According to RPBE, S on Co's site in Co (Fm-3m) has a local moment on the solute of 0.1 μB and a change in the total moment from the defect of -2.5 μB.